Simulation summary

According to r2SCAN+rVV10, a surface O atom (bonded to 3 Hf, and to Zr of the adsorbate; 1.4 Å below the adsorbate-free surface's top heavy atom) beside intact adsorbed ZrCl4 on hydroxylated (-111) face of monoclinic-phase HfO2 bearing 2.3 terminal and 2.3 bridging OH groups per square nanometer (adsorbed at an areal density of 0.76/nm²) (remark: at best metastable, as a reacted form is lower; a bond of the surface opens) has a shortest O–Hf bond of 2.22 Å, a max. O-Hf bond distance of 2.24 Å and an O(surface)-Zr(adsorbate) bond distance of 2.23 Å. At the r2SCAN+rVV10 level, an O atom (in C6H20Hf2N3O3; bonded to 2 Hf) of the adsorbed product of the step Hf-O-H* + Hf(NMe2)4 → Hf-O-Hf(NMe2)3* + HNMe2 (earlier: HfCl4 binds at O-H and loses Cl as HCl, then H2O replaces the grafted group's Cl with OH, releasing HCl (three times)) on α-cristobalite SiO2(101) with 4.9 single silanols per nm² (coverage 0.61 per nm²) (remark: the product may have lower forms) shows a shortest O–Hf bond of 1.92 Å, a max. O-Hf bond distance of 2.01 Å and a height above the topmost non-hydrogen atom of the adsorbate-free surface of 1.9 Å.